{"compound": "BN", "system": "nanosheet", "method": "HSE06 hybrid DFT", "electron affinity [eV]": 1.00}
{"compound": "LiGaSSe", "system": "sheet, on the lattice of InGaSSe", "method": "HSE06 hybrid DFT", "remark": "doubtful", "electron affinity [eV]": 3.04}
{"compound": "Li4OI2", "system": "nanosheet", "method": "HSE06 hybrid DFT", "electron affinity [eV]": 1.26}
{"compound": "Hf2TeSeS2", "system": "nanosheet, in-plane εxx = εyy = +0.5%", "method": "HSE06@PBE", "electron affinity [eV]": 4.51}
{"compound": "CrOBr", "system": "nanosheet, lattice fixed to that of CrOCl", "method": "r2SCAN meta-GGA", "electron affinity [eV]": 4.49}
{"compound": "MoSe2", "system": "nanosheet", "method": "WC", "electron affinity [eV]": 3.78}
{"compound": "WS2", "system": "nanosheet, in-plane εxx = εyy = -1%", "method": "DFT (PBEsol)", "electron affinity [eV]": 3.70}
{"compound": "Sb2SeTe2", "system": "nanosheet, in-plane εxx = εyy = -0.8%", "method": "DFT (PBEsol)", "remark": "doubtful", "electron affinity [eV]": 4.02}
{"compound": "WMo2S6", "system": "sheet, +2.4% biaxial strain in its plane", "method": "revPBE", "electron affinity [eV]": 4.31}
{"compound": "ZrSe2", "system": "sheet", "method": "DFT-LDA", "electron affinity [eV]": 5.39}
{"compound": "GeTaVS6", "system": "sheet, on the lattice of SnTaVS6", "method": "DFT (PBEsol)", "electron affinity [eV]": 5.42}
{"compound": "BiSbS3", "system": "nanosheet, in-plane εxx = εyy = +0.8%", "method": "r2SCAN meta-GGA", "remark": "doubtful", "electron affinity [eV]": 5.42}
{"compound": "AlOCl", "system": "nanosheet", "method": "AM05", "electron affinity [eV]": 1.53}
{"compound": "Sc3BiSe3Te3", "system": "nanosheet", "method": "rSCAN", "remark": "doubtful", "electron affinity [eV]": 4.93}
{"compound": "YOCl", "system": "nanosheet, lattice fixed to that of BiOCl", "method": "HSE06@PBE", "electron affinity [eV]": 1.95}
{"compound": "BiSbTe3", "system": "nanosheet", "method": "HSE06@PBE", "electron affinity [eV]": 4.08}
{"compound": "BiOI", "system": "nanosheet", "method": "LAK", "electron affinity [eV]": 4.25}
{"compound": "Sn3CdO4", "system": "nanosheet, uniaxially strained in-plane by +2%, normal to a shortest lattice vector, remaining dimensions unchanged", "method": "DFT (PBEsol)", "remark": "doubtful", "electron affinity [eV]": 2.73}
{"compound": "WSSe", "system": "nanosheet", "method": "r2SCAN meta-GGA", "remark": "doubtful", "electron affinity [eV]": 3.65}
{"compound": "Al2TeSe", "system": "sheet", "method": "DFT-LDA", "remark": "doubtful", "electron affinity [eV]": 3.88}
{"compound": "AlSb", "system": "nanosheet", "method": "DFT (PBEsol)", "electron affinity [eV]": 4.64}
{"compound": "Ga3P2N", "system": "nanosheet", "method": "r2SCAN meta-GGA", "electron affinity [eV]": 3.58}
{"compound": "Ge2SSe3", "system": "nanosheet, lattice fixed to that of Sn2SSe3", "method": "DFT (PBE)", "electron affinity [eV]": 6.00}
{"compound": "SnSe", "system": "nanosheet, in-plane εxx = εyy = +0.75%", "method": "HSE06@PBE", "electron affinity [eV]": 3.35}